an M-phase (P21/c) ZrO2 (001) film with 6 layers of metal ions and vacuum on both sides (p(1×2) cell, clean slab) was studied in r2SCAN+rVV10 (remark: not checked against measurements), where its surface stress along the 5.13 Å cell edge (tensile positive) equals -0.49 N/m, its surface stress f⊥ (perpendicular to the 5.13 Å cell edge, positive for tension) equals 2.33 N/m and its absolute value of the shear surface stress τxy with x parallel to the 5.13 Å lattice vector equals 0.08 N/m.